## freestanding (110)-oriented monoclinic ZrO2 (P21/c) thin film with a thickness of 8 cation layers, at -3% biaxial strain, bare
r2SCAN+rVV10 results
remark: not checked against measurements
average nearest-neighbour bond length in cation plane 1 counted inwards from the surface (mean of upper and lower faces): 2.058 Å
average nearest-neighbour bond length in cation plane 2 counted inwards from the surface (mean of upper and lower faces): 2.119 Å
average nearest-neighbour bond length in cation plane 3 counted inwards from the surface (mean of upper and lower faces): 2.120 Å
average nearest-neighbour bond length in cation plane 4 counted inwards from the surface (mean of upper and lower faces): 2.124 Å

## unsupported 6-cation-layer HfO2 (100) slab cleaved from the antipolar Pbca phase, indexed on a 10.0 × 5.2 × 5.0 Å cell, with 1 × (O replaced by NH) on each face per 26 Å² cell
r2SCAN+rVV10 results
remark: not checked against measurements
average nearest-neighbour bond length in cation plane 1 counted inwards from the surface (mean of upper and lower faces): 2.093 Å
average nearest-neighbour bond length in cation plane 2 counted inwards from the surface (mean of upper and lower faces): 2.107 Å
average nearest-neighbour bond length in cation plane 3 counted inwards from the surface (mean of upper and lower faces): 2.131 Å